Calculated properties

Formula, Symmetry, System, Functional, Remark, Result
exit-channel complex of the protolysis CuCl(g) + HI(g) → CuI(g) + HCl(g), -, spin multiplicity 1, PW6B95-D3(BJ)//ωB97X-D3(BJ), not checked against measurements, enthalpy at 298 K relative to the separated reactants -110.6 kJ/mol
"CF₃ on H-terminated Si₀.₅Ge₀.₅(100)-(2×1), with one H per dimer atom", -, "molecular adsorption, coverage 0.82 nm⁻²", ωB97M-V//r²SCAN+rVV10, "not checked against measurements; one random arrangement of the alloy; at best metastable, as a reacted form is lower in r2SCAN+rVV10; a bond of the surface opens", adsorption energy (negative if bound) -1.21 eV
gas-phase reaction CH3C(O)CHO → OCHCO + CH3, -, -, RPBE//PBE0-D3(BJ), not checked against measurements, reaction enthalpy at 298 K 285.8 kJ/mol
"amorphous Si2N2O with 1.7 NH2, 3.4 OH and 3.4 NH per nm²", -, "reaction AsH3 → AsH2* + H* (with the H going to the surface's N or O, opening one of the surface's Si-N bonds), 1.18 nm² cell", rev-vdW-DF2//r²SCAN+rVV10, r2SCAN+rVV10 missed its lab check on barriers; its edge-sharing tetrahedra may be unusually reactive; one patch of a glass that a learned potential made; the slab has a lower form, activation barrier (from the adsorbed state) 1.68 eV; transition-state energy (relative to the separated reactants) 1.42 eV
a free-standing (101) film of 5 cation layers cut from tetragonal (P42/nmc) ZrO2, -, "indexed on a 3.6 × 3.6 × 5.2 Å cell, at +3% biaxial strain, bare", r²SCAN on r²SCAN+rVV10 geometries, not checked against measurements, energy of the equally strained crystal that it was cut from relative to the bulk monoclinic (P21/c) phase without strain 110.5 meV per cation
aqueous-phase [Sn(H₂PO₄)(H₂O)₄]+, -, "roughly square pyramidal, singlet, ligand bound by 1 phosphoryl O, protonated at phosphoryl O ×2; ligand, in any protonation state: phosphate", ωB97M-V/SMD//B3LYP-D4 with 12 explicit outer waters, -, total intrinsic atomic orbital charge on the outer waters 0.44 e
O diffusing outward at the W(110) surface, -, "1.8 O atoms/nm², from its most stable site 2.15 to 4.3 Å deep to that on the surface", rev-vdW-DF2, -, overall barrier (without zero-point energy) 0.56 eV; zero-point correction to the barrier -0.02 eV; rate prefactor (300 °C) 7.3e+12 s⁻¹
WO3, P21/c, interstitial Cu, r²SCAN with HSE06 band edges, a further charge may be stable; a lower state may be missing, highest stable charge 3 e; lowest stable charge 0.00 e